Calculated properties

Q: What does LDA give for the (1 1 0) surface of MoPt8 intermetallic in I4/mmm (11.8 Å thick layer)?
A: The work function is 5.70 eV.

Q: What does vdW-DF-cx give for the (1 1 0) surface of Sc2PtPd intermetallic in Fm-3m (13.8 Å thick layer)?
A: The work function is 3.73 eV.

Q: What does BEEF-vdW give for a substitutional P impurity at the Se site (P_Se) in a sheet of titanium diselenide (1/24 substitution)?
A: The work function is 5.85 eV.

Q: What does r2SCAN give for the (10-10) surface of Ni2Cu7 in P-31m (7.5 Å film)?
A: The work function is 4.30 eV.

Task: estimate the PBEsol result for the PoY(10-10) surface in Fm-3m (7.6 Å thick layer).
Answer: work function 3.70 eV

Task: estimate the r²SCAN+SOC result for the (0 0 1) surface of erbium titanium germanide (ErTiGe) in P4/nmm (7.6 Å thick layer).
Answer: work function 2.77 eV

Q: What does r²SCAN+SOC give for the (1 0 0) surface of Ag2In3Sn2 intermetallic in C2/m (8.3 Å thick layer)?
A: The work function is 4.06 eV.

Q: What does BLYP give for the (0 1 0) surface of RhNiCu2 intermetallic in C2/m (6.4 Å thick layer)?
A: The work function is 4.13 eV.

Q: What does HSE06 give for the (1 0 0) surface of strontium copper gallium silicide (SrCuGaSi2) in I-4m2 (6.4 Å thick layer) (remark: doubtful)?
A: The work function is 3.92 eV.

Task: estimate the TASK result for the (1 0 0) surface of CrRh3 intermetallic in I4/mmm (7.5 Å thick layer) (remark: doubtful).
Answer: work function 4.37 eV

Q: What does PBEsol give for the (10-11) surface of La6NbO12 in R-3 (13.2 Å film)?
A: The work function is 5.29 eV.

Q: What does LDA give for the (11-20) surface of vanadium palladium sulfide (VPdS2) in P-6m2 (6.1 Å thick layer)?
A: The work function is 4.87 eV.

Q: What does HSE06 give for the (10-10) surface of hafnium iridium gallium germanide (Hf3Ir3GaGe2) in P-62m (5.6 Å thick layer)?
A: The work function is 4.18 eV.

Q: What does N12 give for a thin film exposing the (110) face of Sc4RhGa3 intermetallic (thickness ≈ 9 Å)?
A: The work function is 3.54 eV.

Task: estimate the r²SCAN+SOC result for the (10-10) surface of La3Au2Ag3 in P-62m (19.3 Å film).
Answer: work function 3.07 eV

Q: What does r2SCAN give for the (010) surface of TaPd6Cu5 in Cmmm (17.6 Å film)?
A: The work function is 4.56 eV.